## Ru (space group P6_3/mmc), cleavage along a (0001) plane doped with S at Ru sites, 3.95 S atoms/nm² (1 per 4 primitive surface cells), charge-neutral supercell, cleaved between atomic layers 2.13 Å apart
r2SCAN results
remark: not checked against measurements
change in rigid work of separation per S atom relative to the pure crystal: -2.38 eV
maximum traction under rigid separation: 29.5 GPa
relative change in maximum cleavage stress compared with the pristine crystal: -25.5 %

## Co (space group P63/mmc), cleavage through a sheet of S on Co sites in the (0001) plane, 4.78 S per nm² or 1 per 4 primitive cells of the plane, neutral cell, cut between atomic planes 1.98 Å apart
r2SCAN on rescaled PBEsol geometries results
remark: not checked against measurements
change in rigid work of separation per S atom relative to the pure crystal: -1.71 eV
ideal cleavage strength (rigid separation, estimated at the opening where the PBEsol stress peaks): 24.2 GPa
relative change in maximum cleavage stress compared with the pristine crystal, estimated at the PBEsol peak-stress separation: -30.2 %